Simulation summary

We ran r2SCAN on ordered Cd0.75Zn0.25S [Cm, No. 8] and found that its electron effective mass m* is 0.16 mₑ.
We ran TASK on vanadium on the germanium site in post-perovskite MgGeO3 [Cmcm, No. 63] (1 in 6) and found that its net spin magnetisation per cell is 1 Bohr magnetons and its maximum site-projected spin moment is 1.089 Bohr magnetons.
We ran r2SCAN+SOC on lead on the niobium site in ordered Ta0.5Nb0.5W [F-43m, No. 216] (1 in 8) (remark: doubtful) and found that its substitutional energy is 2.45 eV.
When Cs4HgP2(11-20) [R-3m, No. 166] (15.3 Å film) is calculated with r2SCAN, the specific surface energy is 0.25 J m-2.
When IrSF [P3m1, No. 156] is calculated with SevenNet-l3i5+D3(BJ) (machine-learned potential), the lowest zone-center optical phonon frequency (negative if imaginary) is 184.0 cm-1.
When Cu2InSn(001) [Pmmn, No. 59] (7.1 Å film) is calculated with r2SCAN, the specific surface energy is 0.89 J m-2.
We ran TASK on a sheet of Hf2ZrTiS8 [Pm] (2 layers) and found that its electron affinity (EA) is 5.42 eV.
When CuBiO3(100) [Pnma, No. 62] (13.2 Å film) is calculated with vdW-DF-cx, the WF is 5.34 eV.
We ran HSE06 on Mn2Zr2CGe2(100) [I4/mmm, No. 139] (3.8 Å film) and found that its electronic density of states near the Fermi level (within about 0.2 eV) is 0.366 states/eV per atom, its spin polarization ratio near the Fermi energy is 26.22 % and its maximum site-projected spin moment is 4.308 Bohr magnetons.
We ran HISS on the (001) surface of ZnWO4 [P21/c] (5.1 Å film) (remark: doubtful: it includes the strain energy of another functional's geometry) and found that its specific surface energy is 0.76 J m-2.
We ran BLYP on chlorine on the selenium site (site 1 of 2) in ordered HgS0.25Se0.75 [Pmn21, No. 31] (1 in 12) (remark: doubtful: it includes the strain energy of another functional's geometry) and found that its substitutional energy is -0.51 eV.
When niobium on the vanadium site in trirutile Ta2VO6 (1 in 4) is calculated with r2SCAN+rVV10 (remark: not the ground state), the net spin magnetisation per cell is 8 Bohr magnetons and the maximum site-projected spin moment is 2.199 Bohr magnetons.
When Mn substituting for Sb in tetradymite-type Sb2SeTe2 [R-3m] (1 in 14) is calculated with HSE06+D3(BJ), the net spin magnetisation per cell is 4 Bohr magnetons and the maximum site-projected spin moment is 4.502 Bohr magnetons.
We ran optB88-vdW on a neutral sulfur vacancy defect (6-fold site) in Sb2STe2 [Cm, No. 8] (30-atom cell, from the pure elements) (remark: doubtful: it includes the strain energy of another functional's geometry) and found that its defect formation enthalpy ΔHf is 2.22 eV.
When Si2CSn(100) [Fmm2, No. 42] (5.5 Å film) is calculated with r2SCAN, the theoretical band gap is 0.33 eV.
We ran LDA on a 2D slab of CdI2 and found that its electron affinity (EA) is 3.96 eV.
We ran LDA on neutral interstitial selenium in Mg2Pb5S4Se3 [R3m, No. 160] (42-atom cell, from the pure elements) (remark: doubtful: it includes the strain energy of another functional's geometry) and found that its defect formation enthalpy ΔHf is 1.30 eV.
When neutral antisite selenium on the indium sublattice in Ta2InSe2S2 [Cm, No. 8] (35-atom cell, from the pure elements) is calculated with vdW-DF-C09 (remark: doubtful: it includes the strain energy of another functional's geometry), the defect formation enthalpy ΔHf is 0.86 eV.
We ran BLYP on PtAg3 [P-6m2, No. 187] and found that its heat of formation is -0.03 eV per atom.
We ran r2SCAN+D3(BJ)-ATM on Al substituting for In (next to 1 N) in In4NPAs2 [Pmm2] (1 in 16) and found that its substitutional energy is -1.03 eV.
We ran r2SCAN on Ga2Al3PAs4(11-20) [R3m, No. 160] (4.0 Å film) and found that its specific surface energy is 0.65 J m-2.
When Ca3Mn6S2I16 [Cm, No. 8] (middle pair) is calculated with LDA, the net spin magnetisation per cell is 28 Bohr magnetons and the maximum site-projected spin moment is 4.420 Bohr magnetons.
We ran r2SCAN on germanium on the phosphorus site in Sr2CaP2O8 [R-3m, No. 166] (1 in 8) and found that its length of lattice vector a is 5.391 Å, its c lattice constant is 19.54 Å, its average bond length at the dopant site (4 nearest neighbors) is 1.738 Å and its change in average atomic volume is 1.734 %.
We ran HSE06 on Au substituting for Hg (site 1 of 2) in Hg2GeSiAs4 [I-4] (1 in 8) and found that its theoretical energy of the lowest unoccupied state relative to the highest occupied state is 0.000 eV.